r²SCAN+rVV10 with independent particles and HSE06's gap, where absorption reaches 1 per μm run on Ba₃NbAs₃Se [Pnma] (remark: by direct transitions alone, 0.26 eV above the indirect gap) finished: photon energy at which the absorption coefficient reaches 1 μm⁻¹ = 1.73 eV